an estimate of Ce³⁺'s light (r2SCAN+U ΔSCF and a learned potential's force constants, scaled to measurement) gives CaSiTeO6 (P312) an estimated photon energy of 5d → 4f emission from trivalent cerium of 3.27 eV. an estimate of Ce³⁺'s light (r2SCAN+U ΔSCF and a learned potential's force constants, scaled to measurement) predicts that Sr2PoTe (P4/nmm) has an estimated photon energy of 5d → 4f emission from trivalent cerium of 2.65 eV.